Calculated properties

## single V atom on free-standing monolayer 1H-MoTe2 with one Te of the top layer substituted by O, where it lands from above
r²SCAN+rVV10 results
Bader charge of V: 0.98 e
Hirshfeld moment of V: 3.01 μB
net spin moment: 3 μB
shortest V-O distance: 1.94 Å
shortest V-Te distance: 2.68 Å
shortest V-Mo distance: 2.75 Å

## MoC (space group No. 187), molybdenum-site vanadium
r2SCAN results
Bader charge of V: 1.45 e
magnetic moment of V: 0 μB
relaxation volume: -2.2 Å³
shortest V-C distance: 2.18 Å
shortest V-Mo distance: 2.79 Å

## an extra V atom in amorphous Ni60Nb40, relaxed from the largest voids, mean over sites
r2SCAN results
remark: a learned potential made the glass
Bader charge of V (at the easiest hop's saddle): 0.66 e
Bader volume of V (at the easiest hop's saddle): 11.3 Å³
magnetic moment of V (at the easiest hop's saddle): 0.6 μB
distance from V to its nearest atom (at the easiest hop's saddle): 2.25 Å